First-principles data

Task: estimate the DFT-PBEsol result for Zn3CdMg2O6 (Cm, monoclinic).
Answer: electron effective mass 0.19 m0

Q: What does HSE06@PBE give for the (010) ordered Ge0.125Si0.875 surface (Cmm2, orthorhombic) (9.5 Å film, hydrogen-capped)?
A: The computed Eg (direct) is 1.648 eV.

Q: What does DFT-PBEsol give for In4B2As3P3 (P1, triclinic)?
A: The ΔHf is -0.04 eV atom⁻¹.

Task: estimate the DFT-r2SCAN result for the (11-20) rhombohedral antimony surface (4.4 Å film).
Answer: D(E) averaged from about 0.2 eV below to about 0.2 eV above EF 0.285 states/eV per atom

Q: What does LAK give for a (10-10) slab of aluminum arsenide (about 14 Å thick, with Sb for the outermost As)?
A: The ionization energy is 4.54 eV.

Task: estimate the DFT-PBEsol result for C-site S (S_C) (site 2 of 2) in Si4CGe3 (Pm, monoclinic) (1 in 4) (remark: doubtful).
Answer: net magnetic moment of the simulation cell (spin only) 0.423 μ_B and maximum spin magnetic moment on a single atom 0.035 μ_B

Task: estimate the DFT-PBEsol result for a neutral vacant Co site (Va_Co) in NiCoSi4 (R-3m, rhombohedral) (24-atom cell).
Answer: D(E) averaged from about 0.4 eV below to about 0.4 eV above EF 0.250 states/eV per atom

Task: estimate the DFT-HSE06 result for a neutral In-on-S antisite (In_S) (site 1 of 2) in In4TeSeS2 (P3m1, trigonal) (32-atom cell).
Answer: computed energy gap between occupied and unoccupied states 0.000 eV and maximum spin magnetic moment on a single atom 0.120 μ_B

Task: estimate the DFT (LDA) result for the (10-10) ordered Sn0.5Ge0.5 surface (P6_3mc, hexagonal) (7.4 Å film, hydrogen-capped).
Answer: E_vac − E_CBM 3.85 eV

Q: What does DFT-r2SCAN give for the (101) Al4CuPt surface (P4/mmm, tetragonal) (13.4 Å film) (remark: doubtful: it includes the strain energy of another functional's geometry)?
A: The surface energy γ is 1.34 J/m^2.

Q: What does DFT (LDA) give for a 2D sheet of α-tin monoxide (P4/nmm, tetragonal) (4 layers)?
A: The ionization energy is 4.48 eV.
Experiment gives SnO (P4/nmm) an ionisation energy of 4.65 eV (film, p-type, measured in air, photoelectron spectroscopy in air).

Q: What does DFT (LDA) give for a 2D sheet of gallium telluride (R3m, rhombohedral) (2 layers) (remark: doubtful: it includes the strain energy of another functional's geometry)?
A: The cleaving energy is 0.18 J/m^2.

Task: estimate the DFT-PBEsol result for Al-site Ge (Ge_Al) in delafossite copper aluminum oxide (R-3m, rhombohedral) (1 in 7) (remark: doubtful).
Answer: substitutional energy 5.54 eV

Q: What does rVV10 give for a sheet of BP (P63/mmc) (3 layers)?
A: The E_vac − E_CBM is 4.91 eV.

Task: estimate the RPBE result for Mn3Pt2CoFe2 (C2/m, monoclinic).
Answer: net magnetization 2.27 μB/atom

Q: What does HSE06@PBE give for the (110) cadmium telluride surface (9.2 Å film)?
A: The computed VBM–CBM gap is 2.14 eV.
When bulk CdTe (sphalerite, F-43m) is measured, the band gap is 1.5 eV (at Γ).

Q: What does DFT-PBEsol give for the (001) BiCdS2Cl surface (Pnma, orthorhombic) (6.3 Å film)?
A: The average nearest-neighbor distance is 2.599 Å, the slab thickness between the outermost nuclei is 4.875 Å and the shortest nearest-neighbor distance is 2.528 Å.

Q: What does DFT-r2SCAN give for the (100) surface of Sc3GaN4 (I4/mmm) (9.0 Å film)?
A: The E_vac − E_CBM is 2.65 eV.

Q: What does revPBE+D3(BJ) give for N substituting for P in AlGaP2 (P-4m2) (1 in 16) (remark: doubtful: it includes the strain energy of another functional's geometry)?
A: The substitutional energy is -0.23 eV.

Q: What does DFT (LDA) give for Zr2NbHf2N5 (C2/m, monoclinic)?
A: The D(E) averaged from about 0.4 eV below to about 0.4 eV above EF is 0.325 states/eV per atom.

Q: What does DFT (LDA) give for Mg2Cu3Ag (R-3m)?
A: The mean atomic volume is 14.6 Å³ per atom.

Task: estimate the DFT (LDA) result for a 2D sheet of ordered Bi2S1.5Te1.5 (Cm, monoclinic) (2 layers) (remark: doubtful).
Answer: E_vac − E_CBM 4.55 eV

Q: What does DFT (LDA) give for Ga5AlNP2As3 (Cm, monoclinic)?
A: The computed VBM–CBM gap is 0.00 eV.

Q: What does AM05 give for Mg-site Cd (Cd_Mg) in Ga3Mg (P6_3/mmc, hexagonal) (1 in 6) (remark: doubtful: it includes the strain energy of another functional's geometry)?
A: The substitutional energy is 0.64 eV.